Calculated properties

We ran DFT-r2SCAN on GeRuO4 [C2/m] and found that its maximum on-site magnetic moment is 0.58 Bohr magnetons, its saturation magnetisation μ_0M_s is 0.00 T and its energy of the lowest non-ferromagnetic order relative to the ferromagnetic state is -52 meV per magnetic atom.